Q: What does GGA-PBEsol give for tetragonal Mg<sub>2</sub>STe in I-42d?
A: The formation energy is -1.10 eV/atom.

Q: What does HSE give for rhombohedral Pb<sub>3</sub>Mg<sub>2</sub>S<sub>4</sub>Se in R-3m?
A: The formation energy is -0.90 eV/atom.